compound & system & method & remark & core-level Hf 4f7/2 binding energy (from the vacuum level of the adsorbate-free surface, calibrated to one measured line) [eV] \\
\hline
amorphous HfO2 with a surface OH density of 6.7 nm⁻² & surface Hf atom (bonded to 6 O, and to C of the adsorbate; 3.8 Å below the adsorbate-free surface's top heavy atom) beside intact adsorbed CF2, 0.84 nm⁻² coverage & PBEsol ΔSCF on r2SCAN+rVV10 geometries & its lab check passed, but had no case like this; one small patch, and a learned potential made the glass; partly dissociated, with a bond stretched by over 18%; its calibration, in a metal, may not carry over; at best metastable, as a reacted form is lower; a bond of the surface opens; less sure for a transition metal in a compound & 20.17 \\